InGaAlSb3 [P3m1], uniaxial strain ∥ [1-100]: +2%
functional: DFT (PBE)
elastic strain energy: 2.207 meV/atom
σ_uniaxial (tensile > 0): 1.218 GPa

In3PAsSb [Imm2], under biaxial strain of +1.5% in the (001) plane, other dimensions fixed
functional: TPSS
elastic strain energy: 3.685 meV/atom
average in-plane stress (tensile positive): 1.525 GPa

Mo2Pt4NiSi5 [Pm], uniaxial strain ∥ [001]: -1%
functional: PET-OMat-S (machine-learned potential)
elastic strain energy: 0.795 meV/atom
σ_uniaxial (tensile > 0): -1.731 GPa

ScVSi2 [Pmn21], ε_biax = +1% in the (001) plane
functional: DFT (PBE)
elastic strain energy: 2.536 meV/atom
average in-plane stress (tensile positive): 2.625 GPa

YSc2In2N5 [Imm2], under biaxial strain of +1.6% in the (001) plane, other dimensions fixed
functional: PET-MAD-S 1.6 (machine-learned potential)
elastic strain energy: 8.712 meV/atom
average in-plane stress (tensile positive): 6.722 GPa

Pb3Se2Te [C2/c], -2.4% biaxial strain in the (100) plane, other dimensions held
functional: GFN1-xTB (tight binding)
elastic strain energy: 20.63 meV/atom
average in-plane stress (tensile positive): -5.287 GPa

W3MoSe8 [Imm2], under biaxial strain of +1% in the (001) plane, other dimensions fixed
functional: CHGNet 0.3.0+D3(BJ) (machine-learned potential)
elastic strain energy: 1.531 meV/atom
average in-plane stress (tensile positive): 1.183 GPa

Ta3NbC4 [Cmmm], uniaxial strain ∥ [001]: -3%
functional: PET-OMat-S (machine-learned potential)
elastic strain energy: 13.25 meV/atom
σ_uniaxial (tensile > 0): -12.99 GPa